First-principles data

parallel bilayer of WSi2N4 in AbBcBbA AbBcBbA stacking, under 4 GPa of vertical compressive stress, atomic planes lettered upward, capitals mark anions / HSE06-D3(BJ) on r²SCAN+rVV10 geometries (remark: not checked against measurements; sensitive to the layer spacing, which this method didn't relax) / energy (enthalpy) relative to AbBcBbA BcCaCcB stacking: 171.55 meV per unit cell